Simulation summary

With binary-encounter-Bethe (BEB) theory on Hartree-Fock orbitals with an ωB97M-V threshold, we obtain for gaseous RuH2(PF3)2 (name: dihydridobis(trifluorophosphine)ruthenium) (remark: not checked against measurements; Hartree-Fock's electronic state may differ from DFT's) a ⟨σ_ion v⟩ for Maxwellian electrons at kT_e = 2 eV of 2.7e-16 m³/s, a ⟨σ_ion v⟩ for Maxwellian electrons at kT_e = 3 eV of 2.1e-15 m³/s, a ⟨σ_ion v⟩ for Maxwellian electrons at kT_e = 5 eV of 1.5e-14 m³/s and a ⟨σ_ion v⟩ for Maxwellian electrons at kT_e = 10 eV of 8.4e-14 m³/s.

With ωB97M-V//ωB97X-D3(BJ), we obtain for the reactant complex (RC) for the insertion reaction AlH(CH₃)₂ + SiCl₂ → AlH(SiCl₂CH₃)(CH₃) in the gas phase (spin singlet) (remark: not checked against measurements) a H − H(separated reactants) at 298 K of -123.1 kJ mol⁻¹.

Calculations on the gas-phase reaction CoCp(CO)(N2) → CoCp(N2) + CO with ωB97M(2)//PBE0-D3(BJ) (remark: this method missed its lab check; far from the other functionals; a ground state's spin is unsure) yield a bond dissociation energy at 298 K (as an enthalpy) of 268.6 kJ mol⁻¹.

With transition-state theory with Eckart tunneling on PBE0-D3(BJ)//ωB97X-D3(BJ), we obtain for the gas-phase reaction CH3CH2SH + Si(OH)(OSiH3)3 → H2O + Si(OSiH3)3(SCH2CH3) (second reactant: a molecular model of a lone silanol; surface modeled: silica) (remark: not checked against measurements) a log10 of the high-pressure-limit rate constant (cm³ molecule⁻¹ s⁻¹) at 100 °C of -34.8, a log10 of the high-pressure-limit rate constant (cm³ molecule⁻¹ s⁻¹) at 200 °C of -31.1, a log10 of the high-pressure-limit rate constant (cm³ molecule⁻¹ s⁻¹) at 300 °C of -28.6 and a log10 of the high-pressure-limit rate constant (cm³ molecule⁻¹ s⁻¹) at 400 °C of -26.8.

Calculations on the gas-phase reaction BiH2(NiPr2) → BiH3 + iPrN=CMe2 with CCSD(T)//PBE0-D3(BJ) (remark: not checked against measurements) yield a ΔH_rxn at 298 K of 35.9 kJ mol⁻¹.

With HSE06, we obtain for a Fe-for-Al substitution (Fe_Al) in α-Al₂O₃ (total magnetic moment 3 μB for q = +2 and 2 μB for q = +1) (remark: such values missed their lab check) an emission FWHM at 0 K for electron capture in charge state +2 of 0.67 eV.

With LAK on r²SCAN geometries, we obtain for an O atom (bonded to 1 In, 1 Ga and 2 Zn; 3.66 Å from the defect) at interstitial H (charge -1; as a hydroxyl; nearest metals Ga at 2.5 Å, Zn at 2.7 Å, In at 2.8 Å, Ga at 3.4 Å and Zn at 3.6 Å) in amorphous oxide with a metal composition of In:Ga:Zn = 1:1:4 (remark: such values missed their lab check; a learned potential made the glass; metals trap two of the electrons, and in HSE06 such forms are almost never as stable as charge +1; includes a lasting rearrangement of the glass) an oxygen-17 quadrupolar coupling C_Q of -2.50 MHz.

With r2SCAN, we obtain for the fcc Cu Σ5(210)[001] symmetric tilt grain boundary with substitutional Ge (coverage of 1 Ge per 0.14 nm² of grain boundary, strained in tension perpendicular to the boundary at 0 K without Poisson contraction, 30-site bicrystal supercell with a smallest lateral dimension of 3.6 Å and boundaries separated by 12 Å) (remark: not checked against measurements; usually a few % past an instability) an ideal strength in tension, taken as the highest normal stress of 13.8 GPa.

With r2SCAN, we obtain for the Σ57 (445)[1-10] symmetric tilt grain boundary in fcc Rh (remark: not checked against measurements) a work of decohesion to relaxed, pristine free surfaces of 3.68 J m-2 and a W_sep (perfect crystal, cleaved on the boundary planes) of 4.81 J m-2.

With HSE06 (partly with r²SCAN force constants) + T-matrix and Boltzmann transport, we obtain for a Na-for-Hf substitution (Na_Hf) in monoclinic HfO₂ (P2₁/c) (charge state -3, free-carrier scattering neglected, directionally averaged) (remark: the same calculation in r2SCAN missed its lab check on dopants that give free carriers; the defect's scattering is probably a little low; the host's anharmonic force constants fit less well than usual) a κ_lat(300 K) at a defect concentration of 1×10¹⁷ cm⁻³ of 13.1 W/(m K), a lattice thermal conductivity κL (300 K, 1e18 defects/cm³) of 13.0 W/(m K), a lattice thermal conductivity (LTC) with 1 × 10^19 defects/cm^3 at room temperature of 12.7 W/(m K), a κph (T = 300 K, N_def = 1 × 10²⁰ cm⁻³) of 10.4 W/(m K) and a κL at room temperature with 1 × 10²¹ defects/cm³ of 5.31 W/(m K).

Calculations on interstitial N at the θ-CuAl₂ (101)[010] symmetric tilt grain boundary (4.34 solutes per nm² of boundary) with LAK + Landauer transport (remark: the same calculation in r2SCAN missed its lab check on pure metals' clean boundaries; a lower structure of the clean boundary exists; may not be converged) yield a segregation-induced change in GB specific resistance of 0.296 fΩ m², a specific resistance (resistance × area) of 0.973 fΩ m², a R̄ of 48.2 % and an area-normalised Landauer conductance, G/A of 0.4955 ×10¹⁵ S/m².

Calculations on a free-standing (10-10) film of 6 cation layers cut from wurtzite (P63mc) ZnO (2×1 cell, with 3 H2O taken up on each face per 34 Å² cell) with r²SCAN+rVV10 (remark: not checked against measurements) yield a polar displacement at the film centre normalised to bulk, projected on the bulk polarisation direction of 100 %, a magnitude of the cation off-centring relative to the anions, parallel to the surface, at the centre of the film of 0.624 angstrom and an unsigned cation–anion polar displacement along the film normal at mid-thickness of 0.000 angstrom.

Calculations on the reaction B-O + H2 → B-H + H-O of one molecule with one B-O bond in BPSG oxide with atomic ratios B/Si = 3/14 and P/Si = 2/14 (simulation cell Si₂₈B₆P₄O₇₅) (at one 1.36 Å bond selected for low product energy, attacked B coordinated by 3 O, leaving O by 1 B and 1 Si, B–O–Si angle 149°) with transition-state theory on r²SCAN+rVV10 (remark: not checked against measurements; the glass is a bond-switching model; no tunnelling or back reaction) yield a log10 prefactor (s⁻¹, incl. ZPE term, 25 °C) of 10.5, a log10 of the first-order rate constant in s⁻¹ at 400 °C for a molecule adjacent to the bond of -5.7, a log10(r/s⁻¹) for the per-bond rate r at 400 °C and an equilibrium gas pressure of 1 bar of -9.5, a log10 prefactor (s⁻¹, incl. ZPE term, 400 °C) of 10.5, a log10 of the first-order rate constant in s⁻¹ at 900 °C for a molecule adjacent to the bond of 1.1 and a log10(r/s⁻¹) for the per-bond rate r at 900 °C and an equilibrium gas pressure of 1 bar of -2.7.

With r²SCAN + SOC + Boltzmann transport, we obtain for Ni3Sb (Pmmn) (with the a axis shorter than b) (remark: the same calculation in r2SCAN missed its lab check) a phonon-limited electrical resistivity along a at 673 K of 21.5 μΩ-cm, a phonon-limited electrical resistivity along b at 673 K of 36.5 μΩ-cm, a c-axis phonon-limited resistivity at 673 K of 28.1 μΩ-cm and a ρph,avg at 673 K (average over directions) of 27.4 μΩ-cm.

With r2SCAN, we obtain for an In atom (bonded to 6 O at 2.12 to 2.37 Å) in amorphous oxide with a metal composition of In:Ga:Zn = 2:1:2 (melt-quench model no. 4, without defects) (remark: such values missed their lab check, which had only other elements; a learned potential made the glass) a ¹¹⁵In quadrupolar coupling constant C_Q of 252 MHz and an electric field gradient asymmetry parameter of 0.75.

With transition-state theory on rev-vdW-DF2//r²SCAN+rVV10, we obtain for the reaction OH* + Hacac → acac* + H2O (Hacac = acetylacetone (enol)) on amorphous MoO3 with 4.1 OH per nm² (a model of molybdenum's native oxide) (1.46 nm² cell, gas at 10 Pa) (remark: this method missed its lab check on sticking probabilities; one patch of a glass that a learned potential made) a log10 of the reaction probability at 250 °C of -2.1.

With LAK, we obtain for lithium copper silicide (LiCu₂Si) (Fm-3m) (remark: not checked against measurements) a total Fermi surface area, summed over both spins of 33.3 Å⁻², a Fermi velocity averaged over the Fermi surface of 11.1 ×10⁵ m/s and a density of states at the Fermi level of 0.218 states/(eV atom).

Calculations on the ligand exchange reaction [CoF₂(H₂O)₄]⁺ + F⁻ → [CoF₃(H₂O)₃] + H₂O in water with PBE0-D3(BJ)/SMD//B3LYP-D4 with no outer waters (remark: the same calculation in ωB97M-V/SMD missed its lab check; the method's mean absolute error on like measurements is 8.8 log units) yield a log10 of the stability constant at 25 °C of 15.6.

With r²SCAN with HSE06 band edges, we obtain for a C-for-Ti substitution (C_Ti) in tetragonal PbTiO₃ (P4mm) (remark: a charge may not be stable) an upper limit of the stable charge-state range of 2 e and a minimum stable charge q_min of 0.00 e.

Calculations on interstitial Ta in YAG (Y3Al5O12) (Ia-3d) with r2SCAN (remark: this charge state isn't settled) yield a nearest-neighbour Ta–O distance, charge state +1 of 1.93 angstrom.

Calculations on the gas-phase reaction CH2CHOH → C2H2 + H2O with transition-state theory on CCSD(T)//PBE0-D3(BJ) with Lindemann falloff (remark: the same calculation in ωB97M-V missed its lab check on main-group rates) yield a log10 of the rate coefficient in s⁻¹ at 300 °C with N₂ as bath gas at 100 Pa of -16.5.

With r2SCAN, we obtain for In vacancy with added H near the amorphous Al₂O₃/amorphous In₃GaZn₂O₈ interface (in the amorphous In₃GaZn₂O₈, 2.3 Å away from interface 1) (remark: one site in one model; the glass itself may hold the carrier; the passivant doesn't stay bonded at the defect; the same calculation in HSE06 missed its lab check) a (+1/0) charge transition level above the a-In₃GaZn₂O₈ VBM of 0.36 eV.

With r²SCAN+rVV10, we obtain for one Ni atom on free-standing monolayer h-BN with a four-atom hole (one N and its three neighbours) (where it lands) a Bader charge on the Ni atom of 1.04 e, a local magnetic moment on the Ni atom from Hirshfeld partitioning of 0.55 μB, a total magnetic moment of 2 μB and a minimum Ni–N separation of 1.71 angstrom.

With HSE06-D3(BJ)//r²SCAN+rVV10, we obtain for the reaction O-H* + SiMe3(NEt2) → O-SiMe2(NEt2)* + CH4 (first ligand exchange) on alpha-cristobalite SiO₂ (101) surface, single silanol coverage 4.9 /nm² (in-plane supercell area 1.63 nm²) (remark: r2SCAN+rVV10 missed its lab check on barriers) an activation energy from the adsorbed state of 2.08 eV, a relative energy of the transition state (zero = separated reactants) of 1.08 eV, a barrier for the back reaction of the adsorbed products of 3.21 eV and an effective energy barrier including the desorption step (largest climb from any state to any later state) of 2.08 eV.

With HSE06 on r²SCAN+rVV10 geometries, we obtain for an unsupported 6-cation-layer ZrO₂ (100) slab cleaved from the antipolar Pbca phase (indices based on a 10.1 × 5.3 × 5.1 Å unit cell, -3% in-plane biaxial strain, no adsorbates) (remark: not checked against measurements; the k-mesh can miss a band edge) an ionisation potential averaged over the two faces of 8.41 eV, a χ (mean of both faces) of 3.35 eV and a calculated energy gap (counting any surface states) of 5.05 eV.

With PBE0-D3(BJ)/SMD//B3LYP-D4, we obtain for the aqueous oxidation of the Si-Si bond of Si(SiH3)(NH2)(OH)-SiH3 (a cluster model of silicon with nitrogen) by HO2⁻ (multistep oxidation in 1 M etchant with 3 extra explicit solvent waters) (remark: this method missed its lab check; the change with temperature is unreliable) a log10 of the Eyring rate constant per bond (s⁻¹) at 80 °C and 1 M etchant of 7.5.

Calculations on the gas-phase dissociative ionization e⁻ + Se(SiMe3)F → SeF + SiMe3⁺ + 2 e⁻ with PBE0-D3(BJ)//ωB97X-D3(BJ) (remark: not checked against measurements) yield a thermochemical threshold Eth(0 K) of 9.53 eV.

With ωB97M-V//r²SCAN+rVV10 with a CCSD(T) cluster correction, we obtain for the reaction NH3(g) → NH2* + H* (dissociative adsorption; NH2 goes to the Si atom and H to the Ge atom) at the two atoms of one dimer (bare Si and bare Ge) on otherwise H-covered Si(001)-2×1 (2.36 nm² cell) (remark: r2SCAN+rVV10 missed its lab check on barriers) an activation energy from the adsorbed state of 1.12 eV, a relative energy of the transition state (zero = separated reactants) of -0.34 eV and a barrier for the reverse reaction of 1.78 eV.

Calculations on the gas-phase reaction Mo(MeCp)(CO)(NO) + Si(NH2)4 → MoH(NHSi(NH2)3)(MeCp)(CO)(NO) (second reactant: a molecular model of an amino group; surface modeled: silicon nitride) with transition-state theory with Eckart tunneling on ωB97M-V//ωB97X-D3(BJ) (remark: not checked against measurements; the pair may be trapped as a complex) yield a log10 of the high-pressure-limit rate constant (cm³ molecule⁻¹ s⁻¹) at 100 °C of -15.3, a log10 of the high-pressure-limit rate constant (cm³ molecule⁻¹ s⁻¹) at 200 °C of -15.3, a log10 of the high-pressure-limit rate constant (cm³ molecule⁻¹ s⁻¹) at 300 °C of -15.2 and a log10 of the high-pressure-limit rate constant (cm³ molecule⁻¹ s⁻¹) at 400 °C of -15.2.

Calculations on an O atom (bonded to 1 In and 2 Ga at 1.86 to 2.21 Å) in amorphous oxide with a metal composition of In:Ga:Zn = 2:3:1 (melt-quench model no. 2, without defects) with r2SCAN (remark: such values missed their lab check; a learned potential made the glass) yield an oxygen-17 quadrupolar coupling C_Q of 4.89 MHz and an electric field gradient asymmetry parameter of 0.27.

With PBEsol ΔSCF on r²SCAN geometries, we obtain for a N self-interstitial (Nᵢ) in β-Si₃N₄ (charge -1, on the N site with 3 Si at 1.73 to 1.74 Å, atom: N with 3 Si at 1.67 to 1.74 Å, 2.3 Å from the defect) (remark: such values missed their lab check) a ΔEB(N 1s) relative to the same site in the perfect lattice of -1.00 eV and a N 1s core-level shift with respect to the site-averaged pristine bulk value of -1.29 eV.

With r2SCAN, we obtain for a Ga atom (bonded to 5 O; 3.86 Å from the defect) at an O vacancy holding two H (charge +2; as one H on metal and a hydroxyl; the missing O was bonded to 1 In, 1 Ga and 1 Zn; nearest metals Ga at 1.8 Å, In at 2.4 Å, Zn at 2.5 Å, Zn at 3.0 Å and Ga at 3.6 Å) in a-InGaZnO₄ (remark: such values missed their lab check; a learned potential made the glass) a ⁷¹Ga quadrupole coupling constant (C_Q) of -16.4 MHz and an electric field gradient asymmetry parameter of 0.45.